Task: estimate the HSE06+D3(BJ) result for the point defect Bi_Se (site 1 of 3) in Hf2Ti2S5Se3 in Pm, #6 (1 of 6 replaced).
Answer: computed highest occupied to lowest unoccupied eigenvalue gap 0.000 eV

Task: estimate the DFT-PBEsol result for Ti substituting for Cu in stannite Cu2CdSiTe4 in I-42m (1 in 8) (remark: doubtful: the moment doesn't fit the electron count, so bands are partly filled on this k-mesh).
Answer: computed highest occupied to lowest unoccupied eigenvalue gap 0.000 eV

Q: What does DFT-HSE06 give for the neutral point defect v_Ga in CrGaB2O6 in R-3, #148 (cell size N_atoms = 40)?
A: The computed highest occupied to lowest unoccupied eigenvalue gap is 2.006 eV, the total spin moment m_s of the cell is 9 Bohr magnetons and the maximum local spin moment is 2.881 Bohr magnetons.

Task: estimate the DFT-HSE06 result for the point defect F_O (next to 5 Cd and 1 Zn) in magnesium cadmium zinc oxide Mg3Cd4ZnO8 in Pmm2, #25 (doped with 12.5% fluorine).
Answer: computed highest occupied to lowest unoccupied eigenvalue gap 0.000 eV

Q: What does evGW@r2SCAN give for the point defect Si_B (site 3 of 5) in AlB5N6 in P3m1, #156 (doped with 5% silicon)?
A: The computed highest occupied to lowest unoccupied eigenvalue gap is 1.600 eV.

Q: What does DFT-r2SCAN give for the neutral point defect Si_Sn (site 2 of 3) in ordered Sn0.375Ge0.25Si0.375 in Pmm2, #25 (cell size N_atoms = 32)?
A: The computed highest occupied to lowest unoccupied eigenvalue gap is 0.000 eV.

Task: estimate the DFT-r2SCAN result for the point defect P_As (site 3 of 7) in indium gallium arsenide In6GaAs7 in Cm, #8 (1 of 21 replaced).
Answer: computed highest occupied to lowest unoccupied eigenvalue gap 0.055 eV

Q: What does DFT (LDA) give for the point defect N_As (site 2 of 3) in ordered InAs0.875Sb0.125 in R3, #146 (1 of 14 replaced)?
A: The computed highest occupied to lowest unoccupied eigenvalue gap is 0.000 eV.